## monoclinic HfO$_{2}$ (space group P2$_{1}$/c), (Mg$_\text{Hf}$ + W$_\text{Hf}$) complex, charge -2, spin 1, about C1 symmetry, nucleus: Hf with 7 O at 2.06 to 2.25 Å, 3.41 Å from the atom with the most spin
r2SCAN on HSE06 geometries results
remark: hardly checked against measurements for such a metal; the isotropic part lacks core polarization
isotropic hyperfine coupling constant of ¹⁷⁷Hf: 8.15 MHz
axial part (A∥ − A$_{iso}$)/2 of the ¹⁷⁷Hf hyperfine tensor: -0.23 MHz

## HfZrO4 (space group Pc), S on O's site, polar orthorhombic phase, Hf and Zr in alternate (001) planes, charge +3, spin 1/2, on the O site with 2 Hf and 1 Zr at a mean 2.11 Å, about C1 symmetry, nucleus: Hf with 7 O at 2.06 to 2.35 Å and 1 S at 2.97 Å, 2.97 Å from the atom with the most spin
DD-PBE0 on HSE06 geometries results
remark: this charge is never the stable one; the isotropic part lacks core polarization
isotropic hyperfine coupling constant of ¹⁷⁷Hf: 9.13 MHz
axial part (A∥ − A$_{iso}$)/2 of the ¹⁷⁷Hf hyperfine tensor: 1.22 MHz